{"compound": "In3AlO6", "space_group": "#146", "system": "-1.2% equibiaxial strain in (0001)", "method": "DFT (PBE)", "strain perpendicular to the (0001) plane [%]": 1.050}
{"compound": "δ1-MoN", "system": "-1.5% equibiaxial strain in (0001)", "method": "DFT (PBEsol)", "strain perpendicular to the (0001) plane [%]": 0.975}